DFT results

Within GGA-PBE, Hf₃SiO₈ (space group I4̄2m, No. 121) is found to have a CBM effective mass of 1.34 mₑ.

RbMnSb (space group P4/nmm, No. 129) ((001) biaxial strain, ε = -1.5%) was studied in GGA-PBEsol (remark: doubtful), where its CBM effective mass equals 1.53 mₑ.